Calculated properties

Crystal	Symmetry	Case	Theory	Remark	E_surf [J/m2]
(1 0 1) Li2CdSiTe4 surface	I-4, #82	-	DFT (r2SCAN)	may be polar	0.33
(4 0 -1) ZrSn2Se4 surface	C2/m, #12	-	r2SCAN+rVV10	-	0.19
(1 1 1) Nb6IrSi surface	Pm-3, #200	-	DFT (r2SCAN)	-	2.38
W2IrAl2	I4/mmm	(110) surface	DFT (r2SCAN)	-	2.00
(0001) ZrCuPS surface	P3m1, #156	-	DFT (r2SCAN)	may be polar	0.56
(2 0 3) Sr4La5C18 surface	C2/m, #12	-	DFT (r2SCAN)	-	0.54
(0001) LiCoPd2Be14 surface	P3m1, #156	no spin	DFT (r2SCAN)	-	2.06
(1 1 5) Pb3Bi2Te6 surface	Fddd, #70	-	r2SCAN+rVV10	-	0.37
Hf2NbAl	Cmcm	(041) surface	DFT (r2SCAN)	-	2.13
(1 1 1) AlTi2AsO8 surface	C222, #21	-	DFT (r2SCAN)	-	0.94
Bi2Ti2O7	P32	(2-1-11) surface	DFT (r2SCAN)	-	0.87
(1 1 2) LiLaMg2 surface	P4/nmm, #129	-	DFT (r2SCAN)	-	0.86
(1 1 0) Rb2CdGeTe4 surface	I-42m, #121	-	r2SCAN+rVV10	-	0.30
(1 2 1) MnScGaS4 surface	Pnma, #62	-	DFT (r2SCAN)	-	0.57
Mg3InGaSn3Sb8	P-4	(102) surface	DFT (r2SCAN)	-	0.52
(1 1 0) ZrSn2O6 surface	Pbcn, #60	-	DFT (r2SCAN)	-	1.60
Ga3OCl5	P-1	(011) surface	r2SCAN+rVV10	-	0.14
(11-22) NaLiTe6 surface	P3m1, #156	-	r2SCAN+rVV10	-	0.31
(1 0 0) Lu2BiGa3Mo2O12 surface	I4_1/acd, #142	-	r2SCAN+U	may be polar	1.48
(1 0 3) defect chalcopyrite CoGa2S4 surface	-	-	DFT (r2SCAN)	may be polar	0.71
(0001) Mo4N2H surface	R3m, #160	-	DFT (PBEsol)	-	2.64
(2 1 1) Ti2WRe surface	Fm-3m, #225	-	DFT (PBEsol)	-	2.88
(1 1 2) LuIrSi3 surface	I4mm, #107	-	DFT (r2SCAN)	-	1.35
(1 1 0) Hf6InSb surface	Pm-3, #200	-	DFT (r2SCAN)	-	1.70
(1 1 0) La6Ni6P16S surface	I-43m, #217	no spin	DFT (r2SCAN)	-	1.14
(10-10) Sc2SeS surface	P6_3/mmc, #194	-	DFT (r2SCAN)	-	0.89
TiMo2C2	Cmcm	(023) surface	DFT (r2SCAN)	-	2.29
(1 1 1) CdAl2Te4 surface	Pmm2, #25	-	r2SCAN+rVV10	-	0.39
(4 1 1) SrHg3Ti4O12 surface	Im-3, #204	-	DFT (r2SCAN)	-	1.14
(1 1 1) GePO3N surface	P1, #1	-	DFT (r2SCAN)	may be polar	1.40
(1 1 0) Fe8Co7Cu surface	Pm-3m, #221	-	DFT (r2SCAN)	-	2.54
(0 0 1) Li3NiIr5Zn surface	Cm, #8	no spin	DFT (PBEsol)	-	1.86